Simulation summary

Q: What does PBEsol ΔSCF on r²SCAN+rVV10 geometries give for a C atom (in C14H17Ru; bonded to H, 2 C and Ru; one of 8 alike) of the adsorbed product of the step Ru(EtCp)2 → C14H17Ru* + H* (Ru(EtCp)2 dissociates at a C-H bond of an ethyl's CH3) on Ir(111)-(2×2)-O (θ = 1/4, fcc sites) (surface coverage 0.98 nm⁻²) (remark: its lab check passed, but had no case like this; the product may have lower forms; the hole is probably overscreened in this small cell; a charge-transfer final state, so the main line may lie higher)?
A: The C 1s BE (vs. EF, one-point calibration to experiment) is 284.30 eV.

Q: What does HSE06 ΔSCF on r²SCAN+rVV10 geometries give for a C atom (in C2H6N; bonded to 3 H and N; one of 2 alike) of the adsorbed product of the step Hf(NMe2)4 → Hf(NMe2)3* + NMe2* on clean GaN(10-10) (surface coverage 1.01 nm⁻²) (remark: its lab check passed, but had no case like this; the product may have lower forms)?
A: The C 1s XPS peak position on a binding-energy scale zeroed at the adsorbate-free surface's vacuum level and calibrated with one measured line is 290.31 eV.

Q: What does HSE06 ΔSCF on r²SCAN+rVV10 geometries give for a C atom (in CF; bonded to F, and to O and Ga of the surface) of reacted CF2 (split into CF (on Ga and O) and F (on Ga and Zn)) on bare amorphous InGaZnO4 substrate (surface coverage 0.86 nm⁻²) (remark: its lab check passed, but had no case like this; one small patch, and a learned potential made the glass; other products may be lower; less sure, as electrons probably drifted into a level that the hole pulls down)?
A: The C 1s XPS peak position on a binding-energy scale zeroed at the adsorbate-free surface's vacuum level and calibrated with one measured line is 295.78 eV.

Task: estimate the r²SCAN ΔSCF on r²SCAN+rVV10 geometries result for a C atom (in C2H3O; bonded to 3 H and C) of reacted acetic acid (split into C2H3O (on Ta) and OH (on Ta)) on bare cubic TaN(100), distorted (coverage 0.65 per nm²) (remark: its lab check passed, but had no case like this; the thin slab distorts; the surface is metastable, as it has a lower form; the slab is probably too thin, so it may be 0.4 eV off; other products may be lower).
Answer: C 1s BE (vs. EF, one-point calibration to experiment) 285.02 eV

Q: What does RPBE ΔSCF on r²SCAN+rVV10 geometries give for a C atom (bonded to 2 H, O and C; one of 4 alike) of gaseous tetraethoxotitanium (Ti(OEt)4) (isolated molecule)?
A: The C 1s core-electron binding energy (CEBE) relative to vacuum after calibration to a single measured line is 291.70 eV and the shift in C 1s core ionisation energy relative to carbon attached to 4 H in CH4 gas is 0.86 eV.

Task: estimate the HSE06 ΔSCF on r²SCAN+rVV10 geometries result for a C atom (in C4F6; bonded to 2 C and F; one of 2 alike) of reacted hexafluorobutadiene (inserted into a surface Ge-Si bond) on H/Si0.5Ge0.5(100)-(2×1) with two H per dimer, one on each atom (surface coverage 0.82 nm⁻²) (remark: its lab check passed, but had no case like this; one random arrangement of the alloy; other products may be lower; less sure, as electrons probably drifted into a level that the hole pulls down).
Answer: C 1s XPS peak position on a binding-energy scale zeroed at the adsorbate-free surface's vacuum level and calibrated with one measured line 291.97 eV

Task: estimate the HSE06 ΔSCF on r²SCAN+rVV10 geometries result for a C atom (in C8H19MoN2; bonded to 3 H and C; one of 6 alike) of the adsorbed product of the step O-Mo(NtBu)2(NMe2)* → O-MoH(NtBu)2* + MeN=CH2 (earlier: Mo(NtBu)2(NMe2)2 binds at O-H and loses NMe2 as HNMe2) on hydroxylated α-cristobalite SiO2(101) (single silanols, 4.9 OH/nm²) (surface coverage 0.61 nm⁻²) (remark: its lab check passed, but had no case like this; the product may have lower forms).
Answer: C 1s XPS peak position on a binding-energy scale zeroed at the adsorbate-free surface's vacuum level and calibrated with one measured line 290.03 eV

Q: What does r²SCAN ΔSCF on r²SCAN+rVV10 geometries give for a C atom (in C10H14IrO4; bonded to H and 2 C; one of 2 alike) of the adsorbed product of the step Si-H* + Ir(acac)3 → Si-Ir(acac)2* + Hacac on hydrogen-passivated Si(100)-2×1 surface with a single H on every dimer atom (surface coverage 0.85 nm⁻²) (remark: its lab check passed, but had no case like this; the product may have lower forms)?
A: The C 1s XPS peak position on a binding-energy scale zeroed at the adsorbate-free surface's vacuum level and calibrated with one measured line is 289.09 eV.